DFT results

LaAlCl6 in Fm-3m | PBEsol+SOC (remark: doubtful) | hole effective mass (harmonic mean over directions): 1.803 m_e
Na2ThBr3Cl3 in P31m | r2SCAN+D3(BJ)-ATM (remark: doubtful) | hole effective mass (harmonic mean over directions): 2.499 m_e
MgRh2In in Fm-3m | r²SCAN | V/N: 15.6 Å³ per atom
anatase (TiO₂), uniaxially strained by +1.5% along [100] | LDA (VWN) | calculated direct gap Eg,dir: 2.331 eV; vs experiment: unstrained TiO2 (anatase, I41/amd): smallest direct gap = 3.5 eV
K3RbIn2Sb2 in Pm, on the lattice of K3RbAg2Sb2 | GGA-PBEsol | lowest zone-center optical phonon frequency (negative if imaginary): 28.11 1/cm
MgLa₂HfO₆ in No. 148 | r2SCAN+D3(BJ) | hole effective mass (harmonic mean over directions): 1.095 m_e
InGa₂P₃ in No. 119, -3% (001) biaxial strain | PBEsol on HSE06 bands + SOC | directionally averaged electron mobility at 300 K: 280.3 cm²/(V s) | average electron mobility μe parallel to the strain plane at 300 K: 222.7 cm²/(V s) | out-of-plane component of the electron mobility μn under in-plane strain (300 K): 395.6 cm²/(V s) | Tr(μh)/3 at T = 300 K: 384.6 cm²/(V s) | average hole mobility in the strained plane at 300 K: 393.8 cm²/(V s) | out-of-plane hole mobility at 300 K (normal to the strain plane): 366.3 cm²/(V s)
PtCu₂In in No. 119 | LDA | DOS within ~0.2 eV of EF: 0.317 states/eV per atom | avg. Fermi velocity vF: 8.628 10⁵ m/s
W₃Te₄ in No. 176 | vdW-DF3-opt2 | V/N: 23.9 Å³ per atom
Li₃TaSe₂Te₂ in No. 35 | GGA-PBEsol | polycrystalline shear wave velocity: 1.070 km/s | θD^el: 111.8 K
Rb₂HOBr in No. 11, uniaxially strained by +1% along [001], zero transverse strain | HSE06 | calculated band gap: 4.96 eV
PbPdPt₂O₆ in No. 65 | HSE06 (remark: without LO-TO splitting) | top zone-centre optical mode: 717 1/cm
Pb₂BiNbO₆ in No. 12 | HSE06 | calculated direct gap Eg,dir: 2.854 eV
SrMgCuSi2 in I-4m2 | GGA-PBEsol | lowest zone-center optical phonon frequency (negative if imaginary): 116.1 1/cm | phonon resistivity ρph perpendicular to c at T = 300 K: 11.10 micro-ohm cm | c-axis resistivity due to electron-phonon scattering at 300 K: 14.25 micro-ohm cm | electron-phonon coupling constant λ: 0.202 | mean free path le of conduction electrons at 300 K: 17.71 nm
Y₂CuGa₃ in No. 8 | GGA-PBEsol | average Cu-site bond length (10 nearest neighbors): 2.867 Å
ordered Ge₀.₂₅Si₀.₇₅ in No. 187, -2% (0001) biaxial strain | LDA | V/N: 19.6 Å³ per atom
chalcopyrite ZnSiP2 in I-42d | GGA-PBEsol | formation energy: -0.31 eV atom⁻¹; vs experiment: formation enthalpy = -123.9 kJ/mol
Au₃Hg₂In₃Te₈ in No. 81 | r2SCAN+rVV10+SOC (remark: doubtful: it includes the strain energy of another functional's geometry) | formation energy: -0.21 eV atom⁻¹
ordered InP₀.₈Sb₀.₂ in No. 44 | GFN1-xTB (tight binding) | V/N: 27.8 Å³ per atom
CdSiN₂ in No. 122 | HISS | lowest zone-center optical phonon frequency (negative if imaginary): 135.8 1/cm
Na₂MnSnCl₆ in No. 146 | GGA-PBEsol | lowest zone-center optical phonon frequency (negative if imaginary): 71.89 1/cm
Ba2SrAs2 in P-3m1, +1.5% biaxial strain in the (0001) plane | HSE06 | ε⊥ (normal to the (0001) plane): -1.498 %
Lu₂C₃N₆ in No. 12 | HSE06 | calculated band gap: 3.59 eV
H6O2ICl in R3m | rVV10 | electron effective mass: 0.35 m_e